Calculated properties

formula & space group & system & functional & ⁶⁹Ga nuclear quadrupole coupling eQV_zz/h [MHz] & spin-up minus spin-down electron count in the atom's Voronoi cell [electrons] \\
\hline
wurtzite GaN & P63mc & Cd on Ga's site next to In on Ga's site, charge 0, spin 1/2, about Cs symmetry, nucleus: Ga with 4 N at 1.93 to 1.95 Å, 1.95 Å from the atom with the most spin, mean of 2 alike & r2SCAN on HSE06 geometries & 11.4 & -0.004 \\
beta-Ga$_{2}$O$_{3}$ & C2/m & vacant O site complexed with Li replacing Ga (Va$_{O}$–Li$_{Ga}$), charge +2, spin 1, on the Ga site with 4 O at a mean 1.84 Å and the O site with 3 Ga at a mean 1.91 Å, about Cs symmetry, nucleus: Ga with 4 O at 1.83 to 1.87 Å, 3.31 Å from the atom with the most spin, mean of 2 alike & DD-PBE0 on HSE06 geometries & 18.0 & -0.002 \\